Computed values

Nb2CSe2 (space group P-3m1, #164) by r²SCAN → bandwidth of hyperbolic dispersion 0.00 eV, chroma √(a*² + b*²) 6, lightness index L* 68, a* 4, CIE b* -4, minimum ħω_p over polarizations 0.88 eV
MgPtP (space group F-43m) by r²SCAN → bandwidth of hyperbolic dispersion 0.00 eV, chroma √(a*² + b*²) 17, lightness index L* 62, a* 14, CIE b* 8, minimum ħω_p over polarizations 5.89 eV
LiPd2Si (space group Fm-3m, #225) by r²SCAN → bandwidth of hyperbolic dispersion 0.00 eV, chroma √(a*² + b*²) 25, lightness index L* 80, a* 5, CIE b* 25, minimum ħω_p over polarizations 7.72 eV
MgPt2ZnSn2 (space group I-42d, #122) by r2SCAN+rVV10 → bandwidth of hyperbolic dispersion 0.00 eV, chroma √(a*² + b*²) 43, lightness index L* 89, a* -5, CIE b* 43, minimum ħω_p over polarizations 6.90 eV